Computed values

formula; system; functional; largest Cl-Ge-Cl angle [degrees]
gaseous GePhCl3⁻; doublet, anion of: trichloro(phenyl)germane; ωB97X-D3(BJ); 153